Relaxed structures from a DFT study of N on C's site next to interstitial N in SiC (P63mc)

They can include metastable forms and reference structures, such as a clean host or a free molecule. Learned potentials proposed many of the starting structures, and made any amorphous part.

A periodic cell (C199N2Si200, charge +2), relaxed in HSE06:
401
Lattice="15.3642 0 0 -7.6821 13.3058 0 0 0 20.1129" pbc="T T T"
Si -0.001 0.001 -0.001
Si 12.292 0.001 -0.001
Si -3.073 5.321 -0.001
Si 0 5.321 -0.001
Si -4.61 7.983 -0.002
Si 1.537 7.983 -0.002
Si 4.609 7.985 -0.001
Si 7.682 7.985 -0.001
Si -6.148 10.646 -0.002
Si 3.074 10.646 -0.002
Si 6.146 10.646 0.001
C 0 0.004 1.887
C 3.072 0.005 1.885
C 6.145 0.009 1.882
C 9.219 0.005 1.885
C 12.291 0.004 1.887
C -1.537 2.664 1.886
C 1.536 2.665 1.884
C 4.606 2.67 1.878
C 7.685 2.67 1.878
C 10.755 2.665 1.884
C -3.073 5.325 1.886
C -0.001 5.325 1.886
C 3.071 5.328 1.883
C 6.145 5.329 1.881
C 9.22 5.328 1.883
C -4.609 7.986 1.885
C -1.537 7.984 1.884
C 1.535 7.987 1.885
C 4.609 7.989 1.887
C 7.682 7.989 1.887
C -6.147 10.649 1.886
C -3.073 10.649 1.886
C 0 10.649 1.886
C 3.073 10.649 1.886
C 6.145 10.648 1.889
Si -0.001 1.778 2.511
Si 3.071 1.781 2.504
Si 6.145 1.792 2.486
Si 9.22 1.781 2.504
Si 12.292 1.778 2.511
Si -1.537 4.438 2.512
Si 1.536 4.439 2.51
Si 4.608 4.446 2.503
Si 7.683 4.446 2.503
Si 10.755 4.439 2.51
Si -3.073 7.098 2.511
Si 0 7.098 2.511
Si 3.073 7.102 2.51
Si 6.145 7.104 2.51
Si 9.218 7.102 2.51
Si -4.613 9.76 2.505
Si -1.537 9.756 2.501
Si 1.54 9.76 2.505
Si 4.609 9.762 2.514
Si 7.681 9.762 2.513
Si -6.148 12.422 2.509
Si -3.075 12.425 2.496
Si 0.001 12.425 2.496
Si 3.074 12.422 2.509
Si 6.145 12.423 2.513
C 0.001 1.779 4.405
C 3.074 1.782 4.402
C 6.145 1.806 4.385
C 9.217 1.782 4.402
C 12.29 1.779 4.405
C -1.537 4.439 4.406
C 1.537 4.441 4.405
C 10.754 4.441 4.404
C 4.609 4.452 4.397
C 7.682 4.452 4.397
C -3.073 7.101 4.406
C 0 7.101 4.406
C 3.072 7.106 4.405
C 6.145 7.108 4.404
C 9.219 7.106 4.404
C -4.612 9.763 4.4
C -1.537 9.759 4.396
C 1.538 9.764 4.4
C 4.607 9.767 4.409
C 7.683 9.766 4.409
C -6.143 12.425 4.406
C -3.066 12.432 4.407
C -0.007 12.432 4.407
C 3.07 12.425 4.407
C 6.145 12.425 4.408
Si 6.145 0.048 4.923
Si -0.001 0.006 5.024
Si 3.068 0.01 5.013
Si 9.223 0.01 5.013
Si 12.292 0.006 5.024
Si -1.537 2.665 5.024
Si 1.533 2.669 5.021
Si 4.601 2.686 5.002
Si 7.689 2.686 5.002
Si 10.758 2.669 5.021
Si -3.073 5.325 5.024
Si -0.001 5.325 5.024
Si 3.07 5.334 5.019
Si 6.145 5.338 5.018
Si 9.221 5.334 5.019
Si -4.609 7.988 5.021
Si -1.537 7.982 5.021
Si 1.536 7.988 5.021
Si 4.608 7.993 5.025
Si 7.682 7.992 5.025
Si -3.078 10.64 4.991
Si 0.004 10.64 4.991
Si -6.146 10.651 5.026
Si 3.072 10.651 5.027
Si 6.145 10.652 5.027
N 6.145 0.088 6.795
C 0.007 0.003 6.913
C 3.097 0.001 6.91
C 9.194 0.002 6.91
C 12.284 0.003 6.913
C -1.537 2.662 6.912
C 1.54 2.664 6.91
C 4.619 2.678 6.892
C 7.672 2.678 6.891
C 10.751 2.664 6.91
C -3.074 5.324 6.913
C 0.001 5.324 6.913
C 3.074 5.333 6.907
C 6.145 5.339 6.907
C 9.217 5.333 6.907
C -4.604 7.998 6.911
C -1.537 7.986 6.917
C 1.53 7.999 6.911
C 4.607 7.994 6.913
C 7.684 7.994 6.913
C -6.134 10.654 6.919
C -3.055 10.673 6.89
C -0.02 10.675 6.891
C 3.06 10.655 6.92
C 6.145 10.652 6.916
Si -1.539 11.643 7.302
Si 1.537 0.894 7.542
Si 4.58 0.938 7.515
Si 7.711 0.939 7.515
Si 10.754 0.895 7.542
Si 13.828 0.89 7.542
Si -0.001 3.549 7.541
Si 12.292 3.549 7.541
Si 3.065 3.564 7.535
Si 6.145 3.578 7.535
Si 9.226 3.564 7.535
Si -1.537 6.203 7.543
Si 1.533 6.215 7.539
Si 4.608 6.222 7.54
Si 7.683 6.222 7.54
Si 10.757 6.214 7.539
Si -3.065 8.872 7.536
Si -0.009 8.873 7.537
Si 3.071 8.877 7.543
Si 6.145 8.878 7.543
Si 9.219 8.876 7.543
Si -4.596 11.532 7.549
Si 1.522 11.533 7.549
Si 4.606 11.536 7.543
Si 7.684 11.536 7.543
N -1.538 12.086 8.949
C 1.547 0.879 9.432
C 10.746 0.879 9.432
C 13.828 0.882 9.433
C 4.589 0.962 9.397
C 7.705 0.964 9.397
C 0.001 3.536 9.432
C 12.29 3.536 9.432
C 3.062 3.566 9.425
C 6.146 3.574 9.426
C 9.229 3.566 9.425
C -1.536 6.183 9.435
C 1.54 6.192 9.432
C 4.607 6.217 9.433
C 7.684 6.217 9.433
C 10.751 6.191 9.432
C -3.091 8.794 9.434
C 0.015 8.799 9.435
C 3.071 8.869 9.438
C 6.145 8.874 9.435
C 9.219 8.869 9.437
C -4.584 11.517 9.449
C 4.607 11.532 9.436
C 7.685 11.531 9.436
C 1.51 11.518 9.45
C -1.537 11.065 9.784
Si 6.148 0.233 10.01
Si 3.08 0 10.058
Si 9.212 0.001 10.058
Si 1.537 2.658 10.056
Si 4.594 2.723 10.053
Si 7.698 2.723 10.053
Si 10.754 2.659 10.056
Si 13.828 2.654 10.057
Si 0.003 5.305 10.06
Si 3.075 5.327 10.058
Si 6.145 5.344 10.057
Si 9.216 5.326 10.058
Si 12.288 5.305 10.06
Si -1.537 7.935 10.072
Si 1.566 7.941 10.067
Si 10.724 7.938 10.066
Si 4.613 7.986 10.061
Si 7.677 7.986 10.061
Si 3.086 10.639 10.067
Si 6.146 10.644 10.06
Si 9.205 10.638 10.067
Si -7.682 13.304 10.059
Si 4.609 13.304 10.059
Si -3.233 10.471 10.196
Si 0.159 10.476 10.201
C 1.539 2.654 11.939
C 4.61 2.657 11.932
C 7.681 2.657 11.932
C 10.753 2.655 11.939
C 13.828 2.655 11.941
C 0.002 5.312 11.943
C 3.076 5.314 11.942
C 6.146 5.321 11.941
C 9.215 5.314 11.942
C 12.289 5.312 11.943
C 4.61 7.98 11.946
C 7.681 7.98 11.946
C 6.146 10.642 11.944
C -7.68 13.302 11.941
C -4.603 13.3 11.935
C -1.536 13.261 11.869
C 1.531 13.3 11.935
C 4.608 13.302 11.941
C -1.537 7.966 11.951
C 1.545 7.968 11.952
C 10.746 7.967 11.952
C -3.104 10.599 12.032
C 0.033 10.598 12.036
C 3.076 10.637 11.951
C 9.216 10.636 11.951
Si 0 1.769 12.573
Si 3.072 1.771 12.571
Si 6.146 1.769 12.556
Si 9.22 1.771 12.571
Si 12.292 1.77 12.573
Si -1.536 4.426 12.575
Si 1.539 4.427 12.575
Si 4.612 4.434 12.576
Si 7.679 4.434 12.576
Si 10.752 4.428 12.575
Si -3.079 7.079 12.583
Si 0.006 7.079 12.584
Si 3.082 7.083 12.582
Si 6.146 7.094 12.578
Si 9.209 7.083 12.582
Si -4.648 9.724 12.627
Si -1.536 9.719 12.62
Si 1.576 9.724 12.629
Si 4.617 9.752 12.58
Si 7.675 9.752 12.58
Si -6.149 12.413 12.575
Si -3.086 12.402 12.571
Si 0.014 12.403 12.572
Si 3.077 12.413 12.576
Si 6.146 12.416 12.575
C 6.146 1.757 14.444
C 0.001 1.77 14.462
C 3.074 1.768 14.458
C 9.218 1.768 14.458
C 12.291 1.77 14.462
C -1.536 4.43 14.464
C 1.538 4.429 14.463
C 4.611 4.428 14.462
C 7.68 4.428 14.462
C 10.753 4.429 14.463
C -3.075 7.089 14.471
C 0.002 7.089 14.471
C 3.077 7.088 14.469
C 6.146 7.091 14.466
C 9.215 7.088 14.469
C -4.623 9.742 14.496
C -1.536 9.743 14.49
C 1.551 9.742 14.498
C 4.612 9.753 14.468
C 7.68 9.753 14.468
C -6.144 12.413 14.464
C -3.069 12.411 14.456
C -0.004 12.412 14.457
C 3.071 12.413 14.464
C 6.146 12.415 14.464
Si 1.536 2.656 15.085
Si 4.609 2.653 15.079
Si 7.682 2.654 15.08
Si 10.755 2.656 15.085
Si 13.828 2.656 15.086
Si 0.001 5.313 15.09
Si 3.075 5.314 15.089
Si 6.146 5.318 15.087
Si 9.217 5.314 15.089
Si 12.29 5.313 15.09
Si -1.536 7.967 15.102
Si 1.542 7.968 15.104
Si 4.611 7.979 15.091
Si 7.68 7.979 15.091
Si 10.75 7.968 15.103
Si -3.077 10.635 15.096
Si 0.005 10.635 15.096
Si 3.082 10.641 15.101
Si 6.146 10.642 15.091
Si 9.209 10.641 15.101
Si -4.609 13.301 15.085
Si -1.536 13.297 15.087
Si 1.537 13.302 15.085
Si 4.61 13.303 15.087
Si 7.682 13.303 15.087
C 1.537 2.657 16.969
C 4.611 2.656 16.964
C 7.68 2.656 16.964
C 10.754 2.657 16.969
C 13.828 2.658 16.97
C 0 5.317 16.973
C 3.074 5.318 16.972
C 6.146 5.32 16.97
C 9.217 5.318 16.971
C 12.291 5.317 16.973
C -1.536 7.977 16.98
C 1.538 7.976 16.982
C 4.61 7.982 16.974
C 7.681 7.982 16.974
C 10.754 7.976 16.981
C -3.074 10.642 16.976
C 0.001 10.642 16.976
C 3.076 10.644 16.98
C 6.146 10.643 16.974
C 9.215 10.644 16.98
C -7.682 13.303 16.971
C -4.608 13.302 16.968
C -1.537 13.302 16.968
C 1.535 13.302 16.969
C 4.609 13.303 16.971
Si 1.536 0.884 17.598
Si 4.609 0.885 17.596
Si 7.682 0.885 17.596
Si 10.755 0.885 17.598
Si 13.828 0.885 17.6
Si 0 3.544 17.6
Si 3.073 3.545 17.596
Si 6.146 3.546 17.595
Si 9.218 3.545 17.596
Si 12.291 3.544 17.6
Si -1.537 6.202 17.604
Si 1.537 6.203 17.604
Si 4.609 6.207 17.6
Si 7.682 6.207 17.6
Si 10.755 6.203 17.604
Si -3.074 8.866 17.604
Si 0.001 8.866 17.604
Si 3.074 8.868 17.605
Si 6.146 8.87 17.603
Si 9.217 8.868 17.605
Si -4.611 11.53 17.602
Si -1.537 11.529 17.601
Si 1.538 11.53 17.603
Si 4.612 11.531 17.605
Si 7.68 11.531 17.605
C 1.536 0.887 19.49
C 4.609 0.888 19.488
C 7.682 0.888 19.488
C 10.755 0.887 19.49
C 13.828 0.887 19.492
C 0 3.547 19.491
C 3.072 3.549 19.487
C 6.146 3.55 19.487
C 9.219 3.549 19.487
C 12.291 3.547 19.491
C -1.537 6.207 19.494
C 1.535 6.208 19.494
C 4.609 6.211 19.491
C 7.682 6.211 19.491
C 10.756 6.208 19.493
C -3.073 8.871 19.494
C 0 8.871 19.494
C 3.073 8.871 19.495
C 6.145 8.872 19.494
C 9.218 8.871 19.495
C -4.61 11.533 19.493
C -1.537 11.533 19.492
C 1.537 11.533 19.493
C 4.61 11.533 19.495
C 7.681 11.533 19.495
Si 3.072 0.002 20.107
Si 6.146 0.003 20.102
Si 9.219 0.002 20.107
Si -1.537 2.661 20.111
Si 1.536 2.662 20.108
Si 4.608 2.665 20.103
Si 7.683 2.665 20.103
Si 10.755 2.662 20.108
Si 3.072 5.324 20.109
Si 6.145 5.325 20.107
Si 9.219 5.324 20.109
Si -1.537 7.982 20.11
Si -3.074 10.646 20.108
Si 0.001 10.646 20.108

A periodic cell (C199N2Si200, charge +1, net moment 1 μB), relaxed in HSE06:
401
Lattice="15.3642 0 0 -7.6821 13.3058 0 0 0 20.1129" pbc="T T T"
Si 0 0.001 -0.001
Si 12.291 0.001 -0.001
Si -1.537 2.661 -0.002
Si -3.073 5.322 0
Si -0.001 5.322 0
Si -4.609 7.984 -0.001
Si -1.537 7.983 -0.002
Si 1.536 7.984 -0.001
Si 4.609 7.986 0
Si 7.682 7.986 0
Si -6.147 10.646 -0.001
Si 3.073 10.646 -0.001
Si 6.146 10.646 0.002
C 0 0.004 1.887
C 3.073 0.005 1.884
C 6.146 0.01 1.881
C 9.218 0.005 1.884
C 12.291 0.004 1.887
C -1.537 2.664 1.886
C 1.536 2.666 1.883
C 4.606 2.671 1.876
C 7.685 2.671 1.876
C 10.755 2.666 1.883
C -3.072 5.326 1.887
C -0.001 5.326 1.887
C 3.071 5.329 1.883
C 6.146 5.331 1.881
C 9.22 5.329 1.883
C -4.608 7.988 1.886
C -1.537 7.986 1.885
C 1.535 7.988 1.886
C 4.608 7.99 1.887
C 7.683 7.99 1.887
C -6.146 10.65 1.886
C 3.072 10.65 1.886
C 6.146 10.649 1.889
C -3.073 10.65 1.886
C -0.001 10.65 1.886
Si 0 1.779 2.512
Si 3.071 1.781 2.506
Si 6.146 1.794 2.486
Si 9.22 1.781 2.506
Si 12.292 1.779 2.512
Si -1.537 4.438 2.514
Si 1.536 4.44 2.511
Si 4.608 4.447 2.504
Si 7.683 4.447 2.504
Si 10.755 4.44 2.511
Si -3.072 7.099 2.514
Si -0.001 7.1 2.514
Si 3.072 7.103 2.512
Si 6.146 7.105 2.511
Si 9.219 7.103 2.512
Si -4.611 9.761 2.509
Si -1.537 9.758 2.507
Si 1.538 9.761 2.509
Si 4.609 9.764 2.515
Si 7.682 9.764 2.515
Si -6.146 12.423 2.512
Si -3.074 12.425 2.5
Si 0 12.425 2.5
Si 3.073 12.423 2.512
Si 6.146 12.423 2.514
C 0.001 1.78 4.406
C 3.075 1.783 4.401
C 6.146 1.81 4.379
C 9.217 1.783 4.401
C 12.29 1.78 4.406
C -1.537 4.439 4.407
C 1.537 4.442 4.405
C 10.754 4.442 4.405
C 4.609 4.454 4.396
C 7.683 4.454 4.396
C -3.072 7.102 4.408
C -0.001 7.102 4.408
C 3.071 7.108 4.405
C 6.146 7.11 4.404
C 9.22 7.108 4.405
C -4.609 9.766 4.403
C -1.537 9.76 4.4
C 1.536 9.766 4.403
C 4.607 9.768 4.41
C 7.684 9.768 4.41
C -6.142 12.426 4.407
C -3.065 12.434 4.407
C -0.008 12.434 4.407
C 3.069 12.426 4.407
C 6.146 12.426 4.408
Si 6.146 0.054 4.932
Si 0 0.007 5.026
Si 3.071 0.011 5.017
Si 9.22 0.011 5.017
Si 12.291 0.007 5.026
Si -1.537 2.666 5.026
Si 1.535 2.669 5.023
Si 4.603 2.688 5.004
Si 7.688 2.688 5.004
Si 10.756 2.669 5.023
Si -3.073 5.326 5.027
Si -0.001 5.326 5.027
Si 3.071 5.336 5.021
Si 6.146 5.34 5.02
Si 9.22 5.336 5.021
Si -4.608 7.99 5.027
Si -1.537 7.985 5.03
Si 1.535 7.99 5.027
Si 4.608 7.994 5.027
Si 7.683 7.994 5.027
Si -3.074 10.643 5.007
Si 0.001 10.643 5.007
Si -6.143 10.652 5.031
Si 3.07 10.652 5.031
Si 6.146 10.653 5.03
N 6.146 0.107 6.776
C 0.008 0.003 6.914
C 3.099 0.004 6.911
C 9.192 0.004 6.911
C 12.284 0.003 6.914
C -1.537 2.662 6.913
C 1.541 2.665 6.911
C 4.619 2.682 6.89
C 7.672 2.682 6.89
C 10.75 2.665 6.911
C -3.074 5.324 6.915
C 0.001 5.324 6.915
C 3.075 5.334 6.907
C 6.146 5.342 6.906
C 9.217 5.334 6.907
C -4.603 7.997 6.913
C -1.537 7.987 6.923
C 1.53 7.997 6.913
C 4.607 7.996 6.913
C 7.684 7.996 6.913
C -6.132 10.655 6.921
C -3.053 10.673 6.9
C -0.02 10.673 6.9
C 3.059 10.655 6.921
C 6.146 10.653 6.917
Si -1.537 11.651 7.35
Si 1.541 0.894 7.544
Si 4.588 0.94 7.521
Si 7.703 0.94 7.52
Si 10.75 0.894 7.544
Si 13.828 0.889 7.543
Si 0 3.548 7.543
Si 12.292 3.548 7.543
Si 3.067 3.566 7.537
Si 6.146 3.579 7.537
Si 9.224 3.566 7.537
Si -1.537 6.205 7.547
Si 1.535 6.215 7.543
Si 4.608 6.224 7.542
Si 7.684 6.224 7.542
Si 10.756 6.215 7.543
Si 3.069 8.877 7.546
Si 6.146 8.878 7.545
Si 9.223 8.877 7.546
Si 4.604 11.535 7.546
Si 7.687 11.535 7.546
Si -3.064 8.874 7.556
Si -0.009 8.874 7.556
Si -4.59 11.533 7.556
Si 1.517 11.533 7.556
N -1.537 12.176 8.936
C 1.547 0.878 9.432
C 10.745 0.878 9.432
C 13.828 0.879 9.434
C 4.58 0.989 9.4
C 7.712 0.989 9.4
C 0.001 3.533 9.433
C 12.29 3.533 9.433
C 3.06 3.571 9.426
C 6.146 3.58 9.427
C 9.231 3.571 9.426
C -1.537 6.176 9.437
C 1.546 6.181 9.434
C 4.607 6.219 9.434
C 7.684 6.219 9.434
C 10.745 6.181 9.434
C -3.111 8.766 9.444
C 0.038 8.766 9.444
C 3.072 8.866 9.439
C 6.146 8.874 9.436
C 9.219 8.866 9.439
C -4.579 11.515 9.45
C 1.506 11.515 9.45
C 4.604 11.529 9.437
C 7.687 11.529 9.437
C -1.537 11.034 9.706
Si 6.146 0.225 9.988
Si 3.09 0 10.052
Si 9.201 0 10.052
Si 1.539 2.657 10.055
Si 4.591 2.728 10.053
Si 7.7 2.728 10.053
Si 10.752 2.657 10.055
Si 13.828 2.651 10.057
Si 0.004 5.303 10.059
Si 3.075 5.325 10.059
Si 6.146 5.345 10.057
Si 9.216 5.325 10.059
Si 12.287 5.303 10.059
Si -1.537 7.935 10.067
Si 1.566 7.929 10.068
Si 10.725 7.929 10.068
Si 4.612 7.988 10.061
Si 7.679 7.988 10.061
Si 3.073 10.639 10.065
Si 6.146 10.644 10.06
Si 9.218 10.639 10.065
Si -7.679 13.302 10.057
Si 4.606 13.302 10.057
Si -3.182 10.471 10.165
Si 0.109 10.471 10.165
C 1.54 2.653 11.939
C 4.611 2.661 11.934
C 7.681 2.661 11.934
C 10.751 2.653 11.939
C 13.828 2.653 11.942
C 0.003 5.309 11.944
C 3.078 5.313 11.944
C 6.146 5.322 11.943
C 9.213 5.313 11.944
C 12.288 5.309 11.944
C 4.611 7.98 11.947
C 7.68 7.98 11.947
C 6.146 10.642 11.944
C -7.68 13.3 11.941
C -4.602 13.3 11.932
C -1.537 13.272 11.862
C 1.529 13.3 11.932
C 4.607 13.3 11.941
C -1.537 7.962 11.951
C 1.549 7.962 11.956
C 10.742 7.962 11.956
C -3.109 10.591 12.019
C 0.036 10.591 12.019
C 3.075 10.635 11.951
C 9.216 10.635 11.951
Si 0.001 1.768 12.571
Si 3.075 1.769 12.567
Si 6.146 1.763 12.551
Si 9.216 1.769 12.567
Si 12.29 1.768 12.571
Si -1.537 4.425 12.573
Si 1.54 4.427 12.573
Si 4.613 4.433 12.576
Si 7.678 4.433 12.576
Si 10.751 4.427 12.573
Si -3.079 7.08 12.58
Si 0.006 7.08 12.58
Si 3.082 7.083 12.583
Si 6.146 7.095 12.577
Si 9.209 7.083 12.583
Si -4.64 9.725 12.619
Si -1.537 9.724 12.604
Si 1.567 9.725 12.619
Si 4.614 9.753 12.578
Si 7.677 9.753 12.578
Si -6.145 12.411 12.571
Si -3.078 12.394 12.553
Si 0.005 12.394 12.553
Si 3.072 12.411 12.571
Si 6.146 12.415 12.573
C 6.146 1.758 14.443
C -3.068 12.409 14.449
C -0.005 12.409 14.449
C 0.001 1.769 14.462
C 3.074 1.767 14.457
C 9.217 1.767 14.457
C 12.29 1.769 14.462
C -1.537 4.429 14.464
C 1.539 4.428 14.464
C 4.612 4.428 14.464
C 7.679 4.428 14.464
C 10.752 4.428 14.464
C -3.076 7.088 14.471
C 0.003 7.088 14.471
C 3.078 7.087 14.471
C 6.146 7.092 14.467
C 9.213 7.087 14.471
C -4.624 9.74 14.495
C -1.537 9.741 14.484
C 1.551 9.74 14.495
C 4.612 9.753 14.468
C 7.679 9.753 14.468
C -6.143 12.412 14.462
C 3.07 12.412 14.462
C 6.146 12.415 14.463
Si 1.537 2.655 15.083
Si 4.611 2.652 15.077
Si 7.681 2.652 15.077
Si 10.754 2.655 15.083
Si 13.828 2.655 15.084
Si 0.001 5.313 15.088
Si 3.075 5.314 15.088
Si 6.146 5.318 15.087
Si 9.216 5.314 15.088
Si 12.29 5.313 15.088
Si -1.537 7.969 15.096
Si 1.542 7.969 15.1
Si 4.611 7.979 15.091
Si 7.68 7.979 15.091
Si 10.749 7.969 15.1
Si -3.076 10.634 15.088
Si 0.003 10.634 15.088
Si 3.08 10.639 15.097
Si 6.146 10.642 15.089
Si 9.211 10.639 15.097
Si -4.606 13.299 15.079
Si -1.537 13.294 15.078
Si 1.533 13.299 15.079
Si 4.608 13.301 15.084
Si 7.683 13.301 15.084
C 1.537 2.657 16.968
C 4.611 2.656 16.964
C 7.68 2.656 16.964
C 10.754 2.657 16.968
C 13.828 2.657 16.97
C 0 5.317 16.973
C 3.073 5.318 16.972
C 6.146 5.32 16.971
C 9.218 5.318 16.972
C 12.291 5.317 16.973
C -1.537 7.977 16.979
C 1.537 7.976 16.981
C 4.61 7.982 16.975
C 7.681 7.982 16.975
C 10.754 7.976 16.981
C -3.074 10.642 16.973
C 0.001 10.642 16.973
C 3.076 10.644 16.979
C 6.146 10.643 16.974
C 9.215 10.644 16.979
C -4.608 13.301 16.966
C -1.537 13.301 16.964
C 1.535 13.301 16.966
C 4.609 13.303 16.97
C 7.682 13.303 16.97
Si 1.537 0.884 17.596
Si 4.61 0.883 17.593
Si 7.681 0.883 17.593
Si 10.754 0.884 17.596
Si 13.828 0.884 17.599
Si 0 3.544 17.599
Si 3.073 3.544 17.595
Si 6.146 3.546 17.594
Si 9.218 3.544 17.595
Si 12.291 3.544 17.599
Si -1.537 6.203 17.603
Si 1.536 6.203 17.604
Si 4.609 6.208 17.6
Si 7.682 6.208 17.6
Si 10.755 6.203 17.604
Si -3.073 8.866 17.602
Si 0 8.866 17.602
Si 3.074 8.868 17.604
Si 6.146 8.87 17.603
Si 9.218 8.868 17.604
Si -4.61 11.529 17.6
Si -1.537 11.528 17.597
Si 1.537 11.529 17.6
Si 4.611 11.531 17.604
Si 7.68 11.531 17.604
C 1.537 0.887 19.49
C 4.609 0.888 19.487
C 7.682 0.888 19.487
C 10.754 0.887 19.49
C 13.828 0.887 19.491
C 0 3.548 19.491
C 3.072 3.549 19.487
C 9.219 3.549 19.487
C 12.291 3.548 19.491
C 6.146 3.55 19.486
C -1.537 6.208 19.494
C 1.535 6.209 19.494
C 4.608 6.211 19.491
C 7.683 6.211 19.491
C 10.756 6.209 19.494
C -3.073 8.872 19.494
C -0.001 8.872 19.494
C 3.072 8.872 19.495
C 6.146 8.872 19.494
C 9.219 8.872 19.495
C -4.609 11.533 19.492
C -1.537 11.533 19.49
C 1.536 11.533 19.492
C 4.61 11.533 19.495
C 7.681 11.533 19.495
Si 3.072 0.002 20.107
Si 6.146 0.003 20.103
Si 9.219 0.002 20.107
Si 1.536 2.662 20.108
Si 4.608 2.665 20.102
Si 7.684 2.665 20.102
Si 10.755 2.662 20.108
Si 3.072 5.324 20.109
Si 6.146 5.326 20.107
Si 9.219 5.324 20.109
Si -3.073 10.646 20.109
Si 0 10.646 20.109
